{"formula": "Fm-3m Cu(111)/R3c Ag3AsS3(11-20) interface", "xc": "r2SCAN+rVV10", "shortest distance across [Å]": 2.31, "interface dipole [eV]": 0.392}
{"formula": "P212121 BaSiO3(001) covered by P-6m2 InSe(0001)", "xc": "r2SCAN+rVV10 with HSE06 band edges", "valence offset (film less substrate) [eV]": 1.11, "conduction offset (film less substrate) [eV]": -4.25}